orthorhombic PtNiGe2 in No. 26, (010) face, 6.1 Å film; GGA-PBE; mean distance to the nearest neighbour: 2.425 Å; distance between the film's outermost nuclei: 4.623 Å; shortest distance between two atoms: 2.414 Å
hexagonal TaNbN2 in No. 187, (11-20) face, 4.4 Å film; GGA-PBEsol; mean distance to the nearest neighbour: 2.023 Å; distance between the film's outermost nuclei: 2.900 Å; shortest distance between two atoms: 1.982 Å
LuScNi2Sb2 in R3m, (11-20) surface, 8.6 Å film; GGA-PBEsol; mean distance to the nearest neighbour: 2.544 Å; distance between the film's outermost nuclei: 6.761 Å; shortest distance between two atoms: 2.426 Å
rhombohedral BiGaCS in No. 160, isolated sheet, 3 layers; PBE+D3(BJ); mean distance to the nearest neighbour: 2.138 Å; height between the outermost atoms: 20.04 Å; mean spacing of the layers: 7.986 Å
Li2GaPTe in P4/mmm, (110) surface, 5.0 Å film; GGA-PBEsol; mean distance to the nearest neighbour: 2.529 Å; distance between the film's outermost nuclei: 3.066 Å; shortest distance between two atoms: 2.362 Å
monoclinic CoNiCu in No. 12, (100) face, 12.2 Å film; GGA-PBEsol; mean distance to the nearest neighbour: 2.428 Å; distance between the film's outermost nuclei: 10.19 Å; shortest distance between two atoms: 2.350 Å
monoclinic MgSn2O3 in No. 12, isolated sheet, 2 layers; PBE+D3(BJ); mean distance to the nearest neighbour: 2.062 Å; height between the outermost atoms: 7.113 Å; mean spacing of the layers: 4.689 Å
orthorhombic strontium hafnate (SrHfO3) in No. 62, (001) face, 8.6 Å film; GGA-PBEsol; mean distance to the nearest neighbour: 2.094 Å; distance between the film's outermost nuclei: 7.547 Å; shortest distance between two atoms: 1.914 Å
YScAlN3 in C2/m, (100) surface, 4.8 Å film; GGA-PBE; mean distance to the nearest neighbour: 2.034 Å; distance between the film's outermost nuclei: 3.778 Å; shortest distance between two atoms: 1.835 Å
monoclinic Sb4S3Te3 in No. 8, isolated sheet, 1 layer; PBE+D3(BJ); mean distance to the nearest neighbour: 2.753 Å; height between the outermost atoms: 7.336 Å; lattice constant a: 4.059 Å; lattice constant b: 7.023 Å
FeSb2, (001) film, about 8 Å thick, with Co for the outermost Fe; GGA-PBE; mean distance to the nearest neighbour: 2.497 Å; height between the outermost atoms: 6.488 Å; distance from a replaced site to the nearest atom of the rest of the film: 2.444 Å
monoclinic KAg3Se2 in No. 12, (100) face, 7.5 Å film; GGA-PBE; mean distance to the nearest neighbour: 2.762 Å; distance between the film's outermost nuclei: 5.629 Å; shortest distance between two atoms: 2.608 Å
calcium disilicide (CaSi2), film with its surfaces parallel to the (11-20) planes, about 10 Å thick, with Sr for the outermost Ca; GGA-PBE; mean distance to the nearest neighbour: 2.631 Å; height between the outermost atoms: 8.430 Å; distance from a replaced site to the nearest atom of the rest of the film: 3.298 Å
CrSn2, film with its surfaces parallel to the (0001) planes, about 7 Å thick, with W for the outermost Cr; GGA-PBEsol; mean distance to the nearest neighbour: 2.805 Å; height between the outermost atoms: 5.300 Å; distance from a replaced site to the nearest atom of the rest of the film: 2.664 Å
TiAl in C2/m, (010) surface, 13.2 Å film; GGA-PBEsol; mean distance to the nearest neighbour: 2.699 Å; distance between the film's outermost nuclei: 11.65 Å; shortest distance between two atoms: 2.625 Å
monoclinic TaSn3Se8 in No. 12, isolated sheet, 2 layers; r2SCAN+D3(BJ); mean distance to the nearest neighbour: 2.627 Å; height between the outermost atoms: 9.461 Å; mean spacing of the layers: 6.202 Å